Compound  Space group  Case  Theory  Remark  Result  measured
RuCoAl  Cmcm, #63  +1.6% biaxial strain in the (001) plane  LDA  -  density of electronic states g(E) within roughly 0.2 eV on either side of the Fermi level 1.163 states/eV per atom; spin polarisation near the Fermi level -31.92 %; maximum local spin moment 1.533 μ_B  -
AuNiP  P4/nmm, #129  -  HISS  -  calculated band gap 0.00 eV  -
LiCa2AgBr6  R3  -  PET-OMat-S (machine-learned potential)  -  average volume per atom 29.7 Å³ per atom  -
PbSnSSe  R3m, #160  -  r2SCAN  -  formation enthalpy -0.53 eV/atom  -
SnGeSSe  R3m  +3% biaxial strain in the (0001) plane  LDA+SOC  -  calculated band gap 0.31 eV  -
Mo2S2SeTe  Cm, #8  -2% biaxial strain in the (100) plane  HSE06+D3(BJ)  -  softest optical mode frequency at q = 0 (negative if unstable) 121.6 cm^-1  -
PdAu2Zn2  R-3m  at 3 GPa  PBEsol  -  softest optical mode frequency at q = 0 (negative if unstable) 100.8 cm^-1  -
Rb2PdH2  I4/mmm, #139  -  sX-LDA  -  calculated direct gap Eg,dir 1.879 eV; hole eff. mass (directional harmonic avg.) 2.803 m₀  -
La2AsSe  R-3m, #166  -  r2SCAN  -  unit-cell parameter a 4.350 angstrom; unit cell dimension c 21.35 angstrom; density ρ 6.147 g/cm³; average nearest-neighbor distance ⟨dNN⟩ 3.059 angstrom  -
MnCo3Ga4  P4/mmm  -  PET-OMat-S (machine-learned potential)  without LO-TO splitting  ω_max(Γ) 248 cm^-1  -
CaSnSeO6  P312, #149  -  HISS+SOC  -  second-order elastic constant C13 55.48 GPa; second-order elastic constant C33 131.1 GPa; second-order elastic constant C44 47.25 GPa; isotropic Poisson ratio (VRH) 0.281; longitudinal sound speed in the polycrystalline material 6.406 km/s; transverse sound velocity vt of the polycrystalline aggregate 3.537 km/s  -
Pb3SnSeTe3  P4/mmm  +3% biaxial strain in the (001) plane  GAM  without LO-TO splitting  ω_max(Γ) 109 cm^-1  -
cubic ZnSe  -  +1.5% uniaxial strain along [001]  evGW0@PBEsol  -  calculated band gap 2.48 eV  ZnSe (F-43m): band gap = 2.7 eV (p-type)
SrCaPtCu  F-43m, #216  -  r2SCAN  -  softest optical mode frequency at q = 0 (negative if unstable) 59.62 cm^-1  -
In3AsSb2  P-3m1  -  r2SCAN  -  unit-cell parameter a 4.161 angstrom; unit cell dimension c 10.60 angstrom; density ρ 6.928 g/cm³; average nearest-neighbor distance ⟨dNN⟩ 2.938 angstrom  -
NbAu3  P4/mmm, #123  -  PBEsol  -  average volume per atom 17.0 Å³ per atom  -
Hf3Zn2In  P4/mmm  -  r2SCAN  -  room-temperature resistivity 36.3 micro-ohm cm  -
Ti6RuAlC4  P-6m2, #187  -  HSE06  -  calculated band gap 0.00 eV  -
Rb2K2OBr2  I4/mmm, #139  -  PBEsol  -  softest optical mode frequency at q = 0 (negative if unstable) 42.12 cm^-1  -
Al5PSb4  I-4, #82  -  r2SCAN  -  softest optical mode frequency at q = 0 (negative if unstable) 88.97 cm^-1; average lattice thermal conductivity at 300 K 32.66 W m-1 K-1; lattice thermal conductivity perpendicular to the c axis at 300 K 32.77 W m-1 K-1; c-axis lattice thermal conductivity at 300 K 32.44 W m-1 K-1; isotropic average of the lattice thermal conductivity tensor at 300 K in the absence of isotopic disorder 33.39 W m-1 K-1  -
HgBe3S2Se2  Pmm2, #25  -0.8% biaxial strain in the (001) plane  r2SCAN  -  average volume per atom 18.1 Å³ per atom  -
BaSrZn2O2S2  P3m1, #156  -  r2SCAN+D3(BJ)  -  hole eff. mass (directional harmonic avg.) 1.349 m₀  -
Tl3In5S4  P3m1  -  MS2  doubtful: it includes the strain energy of another functional's geometry  formation enthalpy -0.26 eV/atom  -
Li2Na2HfTe4  C222, #21  -  HSE06  -  formation enthalpy -0.90 eV/atom  -